hydroxylated m-HfO2(001) (7.6 bridging OH nm⁻²), recoil ejection of O from the surface, primary knock-on atom O, 0.78 Å deeper than the outermost atom, 2 O–Hf bonds to the slab, directed along the normal toward vacuum, 1.06 nm² cell, 0 K
functional: r2SCAN molecular dynamics
remark: not checked against measurements
threshold recoil energy: 11.2 eV
ratio of the threshold recoil energy to the frozen-atom removal energy: 1.15